Crystal; Space group; System; Functional; Mean density of states in a window of roughly ±0.2 eV centred on EF [states/eV per atom]
(1 0 0)-oriented tetragonal SrRuIrSi2 surface; I-4m2, tetragonal; 10.4 Å slab; DFT (LDA); 0.541